When Ge substituting for In in Rh3In (I4/mmm) (1 in 8) is calculated with DFT-PBEsol, the average DOS within approximately ±0.4 eV of the Fermi level is 1.022 states/eV per atom.

When Pd3AuBi6Sb2 (R-3) is calculated with DFT-HSE06, the calculated bandgap is 0.00 eV.

We ran MS-B86bl on the (100) facet of Rh₂PtIn (I4/mmm) (film 8.0 angstroms in thickness) and found that its average DOS within approximately ±0.2 eV of the Fermi level is 1.197 states/eV per atom.

We ran DFT-PBEsol on Ir₂CoZn (P4mm) and found that its longitudinal wave speed c_L in a polycrystal is 5.005 km s⁻¹, its transverse sound velocity v_t of the polycrystalline aggregate is 2.772 km s⁻¹ and its elastic Debye temperature θ_D is 391.9 K.